When an O atom (in OH; bonded to H, and to Si of the surface) of reacted SiMe3(OH) (split into C3H9Si (on Si) and OH (on Si)) on pristine p(2×2)-reconstructed Si(100) with buckled dimers (coverage 0.85 per nm²) is calculated with PBEsol ΔSCF on r2SCAN+rVV10 geometries (remark: not checked against measurements; other products may be lower), the core-level O 1s binding-energy shift (relative to O bonded to H and Si in gaseous SiMe3(OH)) is -1.15 eV. When the band of the symmetric Hf-Cl stretch of Cl bonded to Hf (one mode per cell) at the reacting site after the step Si-H* + HfCl4 → Si-HfCl3* + HCl on Si0.5Ge0.5(100)-(2×1), with one H on each dimer atom (1.2 nm² cell) is calculated with rev-vdW-DF2 (remark: one random arrangement of the alloy; the product may have lower forms), the mean length of the stretching bonds is 2.316 Å.